titanium orthosilicate (No. 65), +1% biaxial strain in the (010) plane by PBE0 → calculated band gap 3.42 eV